Crystal	System	Method	Remark	Log10 of the equilibrium fractional coverage by the intact molecule, ignoring reactions (250 °C)
amorphous SiO2 surface bearing 4.1 OH groups per nm²	bis(hexafluoroacetylacetonato)copper adsorbed, 2.90 nm² surface unit cell, gas-phase pressure of 10 Pa	transition-state theory on HSE06-D3(BJ)//r²SCAN+rVV10	not checked against measurements; one patch of a glass that a learned potential made; the slab has a lower form	-3.4
clean Cu(111)	bis(acetylacetonato)dicarbonylruthenium adsorbed, 1.48 nm² surface unit cell, gas-phase pressure of 10 Pa	transition-state theory on rev-vdW-DF2//r²SCAN+rVV10	this method missed its lab check on desorption; the adsorbed molecule has a nearly broken bond	-3.8
bare TiN(100)	Mo(CO)6 adsorbed on a full inhibitor layer of hexafluoroacetylacetone (enol) (bound by Hhfac → C5HO2F6* + ½ H2; 2.8 per nm²), 1.78 nm² cell, gas at 10 Pa	transition-state theory on rev-vdW-DF2//r²SCAN+rVV10	not checked against measurements; its electronic state is in doubt; with estimated vibrations	-10.2
clean W(110)	dimethylbis(methylcyclopentadienyl)hafnium adsorbed on a full inhibitor layer of aniline (bound by aniline → C6H6N* + ½ H2; 2.7 per nm²), 1.48 nm² surface unit cell, gas-phase pressure of 10 Pa	transition-state theory on r²SCAN+rVV10	not checked against measurements; with estimated vibrations	-6.9
bare Ru(0001)	bis(ethylcyclopentadienyl)ruthenium adsorbed on a full inhibitor layer of (dimethylamino)dimethyl(octyl)silane (bound by SiMe2(nOct)(NMe2) → SiC12H28N* + ½ H2; 1.9 per nm²), less one molecule per cell,, 1.57 nm² cell, gas at 10 Pa	transition-state theory on rev-vdW-DF2//r²SCAN+rVV10	not checked against measurements; the reference layer relaxed to a lower form; with estimated vibrations	-4.0
amorphous HfO2 surface bearing 6.7 OH groups per nm²	(cyclopentadienyl)tris(dimethylamido)hafnium adsorbed on a full inhibitor layer of 1-octanethiol (bound by OctSH + OH* → C8H17S* + H2O; 4.2 per nm²), less one molecule per cell,, 1.19 nm² surface unit cell, gas-phase pressure of 10 Pa	transition-state theory on r²SCAN+rVV10	not checked against measurements; one patch of a glass that a learned potential made; with estimated vibrations	-7.4
Mo(110) with a (2×1) overlayer of 0.5 ML O in threefold hollow sites	bis(ethylcyclopentadienyl)ruthenium adsorbed, 1.12 nm² surface unit cell, gas-phase pressure of 10 Pa	transition-state theory on optB88-vdW//r²SCAN+rVV10	not checked against measurements	-2.8